Ca3Ag3PAs2 (P3)
functional: r2SCAN meta-GGA
computed E_LUMO − E_HOMO: 0.169 eV

Li2PdO2 (Immm), (010) surface, 5.7 Å film
functional: DFT (PBEsol)
mean NN distance: 1.926 Å
separation of the film's two opposite outermost atomic planes: 3.851 Å
shortest nearest-neighbor distance: 1.887 Å

Y₂TaNbO₈ (C2)
functional: DFT (PBEsol)
reciprocal of the direction-averaged inverse hole effective mass: 1.797 m₀
ω_max(Γ) of the simulation cell: 802.5 cm^-1
ΔH_mix relative to YTaO₄ (C2/c) and YNbO₄ (C2/c): 0.087 meV atom⁻¹

SnSiO₄ (Cmmm), neutral V_O defect (4-fold site), relative to the pure elements, supercell of 24 atoms
functional: DFT (PBEsol)
remark: doubtful: a label or description may not fit the structure that was computed
E_f: 3.67 eV